With DFT-LDA, we obtain for tetragonal Al3Mo2Cu in P4/mmm, no. 123 (ε_biax = +2% in the (001) plane) a density of states within about 0.2 eV of the Fermi level of 0.562 states/eV per atom.

Calculations on orthorhombic ordered Ga0.5In0.5P0.5As0.5 in Pmm2, no. 25 with QSGW yield a calculated band gap of 1.47 eV.

Calculations on trigonal Sr2MgH6 in P-3m1, no. 164 with GGA-PBEsol yield a calculated smallest direct gap of 2.945 eV.

Calculations on orthorhombic MgGa2SnN4 in Pmm2, no. 25 with r²SCAN yield a calculated smallest direct gap of 0.911 eV.

With r²SCAN, we obtain for orthorhombic Ti3Pt3Ge2Si in Imm2, no. 44 (ε_biax = +0.8% in the (001) plane) a volume of 17.4 Å³ per atom.

Calculations on monoclinic Y3LuC3 in Cc, no. 9 with r2SCAN+SOC yield a mean electron mass of 0.23 electron masses.

With GGA-PBEsol, we obtain for rhombohedral Be2BO3H in R-3c, no. 167 (ε_biax = +3% in the (0001) plane) a calculated smallest direct gap of 5.877 eV.

With HSE, we obtain for Ca4HfPtO8 in P2/m (-4.5% biaxial strain in the (010) plane, other dimensions held) a calculated smallest direct gap of 3.112 eV and a median energy of the optical transitions of 10.66 eV.